PBE+D3 predicts that MgSn₅O₆ in P4mm, tetragonal has a calculated direct gap Eg,dir of 1.541 eV. GW (G0W0 from PBE) predicts that MgZnHfSnO₆ in R3, rhombohedral has a calculated direct gap Eg,dir of 5.006 eV.